NbC (niobium carbide) [Fm-3m, No. 225], Mo_{i} diffusion | HSE06 on r2SCAN geometries (remark: not checked against measurements; a hybrid on so coarse a k-mesh is unreliable in a metal) | migration barrier (in all three dimensions): 0.27 eV
diffusion of the Ni self-interstitial along the coincidence interface of Si-terminated NiSi2(111) with Ti-terminated TiN(111), 7:12 lattice match, 10.9° rotation, strains of -2.8% and -2.8% in TiN | r2SCAN (remark: this method missed its lab check; an idealized interface; a path might leave an antisite behind) | migration barrier (along [-101]): 1.71 eV | migration barrier (along [1-21]): 1.71 eV | migration barrier in the easiest direction minus the bulk's: 0.02 eV | migration barrier in the easiest direction minus the bulk's, plus the segregation energy: -1.75 eV
W vacancy on Si/W-terminated W5Si3-type W5Si3(101), unreconstructed surface | RPBE (remark: the same calculation in r2SCAN missed its lab check on pure metals' adatoms; a lower path may exist; uses lower magnetic states in which it wasn't relaxed; another, rearranged cut of this plane is lower; this ideal face wouldn't be stable in equilibrium; the path runs obliquely to this direction) | migration barrier (along [-1-11]): 3.13 eV | activation energy of diffusion, formation plus migration (along [-1-11], stoichiometric crystal at 300 °C): 3.62 eV | migration barrier (across [-1-11]): 3.13 eV | activation energy of diffusion, formation plus migration (across [-1-11], stoichiometric crystal at 300 °C): 3.62 eV
fcc nickel, platinum–vacancy pair moving on the nickel sublattice, path: the lowest for long-range travel | RPBE | migration barrier: 1.30 eV
single Al vacancy on Al3Hf(001) (D0_22 phase, Al termination), surface atoms repositioned to the most stable arrangement identified in the cell of the ideal termination | r2SCAN (remark: this method missed its lab check on pure metals' adatoms) | migration barrier: 0.45 eV | activation energy of diffusion, formation plus migration (stoichiometric crystal at 300 °C): 0.64 eV
hexagonal close-packed titanium, H_{i} diffusion, path: the lowest for long-range travel | r2SCAN | migration barrier: 0.55 eV
diffusion of the interstitial C along the Σ5 (310)[001] symmetric tilt grain boundary in CsCl-type RhAl | PBEsol (remark: not checked against measurements) | migration barrier (along [001]): 0.58 eV | migration barrier (along [1-30]): 2.03 eV | migration barrier in the easiest direction minus the bulk's: 0.05 eV | migration barrier in the easiest direction minus the bulk's, plus the segregation energy: -2.80 eV
the Si vacancy on Si-terminated MnP-type NiSi(101), top atoms shifted to the lowest form found in the cut's own cell | RPBE (remark: the same calculation in r2SCAN missed its lab check on pure metals' adatoms; a lower path may exist; this form of the face wouldn't be stable in equilibrium) | migration barrier (across [010]): 1.55 eV | activation energy of diffusion, formation plus migration (across [010], stoichiometric crystal at 300 °C): 2.05 eV